We ran GW (G0W0@PBE) on NaLiNb₂O₆ in R3, No. 146 and found that its calculated band-gap energy is 4.62 eV.
We ran PBE+D3(BJ) on the (112̄0) surface plane of Ga₂CS in R3m, No. 160 (7.0-Å-thick slab) and found that its calculated band-gap energy is 0.98 eV.